First-principles data

Ag3PtCu2Al2 (Fmmm)
functional: DFT (PBEsol)
bulk modulus B: 149 GPa

Ti2In (P6_3/mmc)
functional: r²SCAN+D3(BJ)
ΔH_f: -0.2 eV atom⁻¹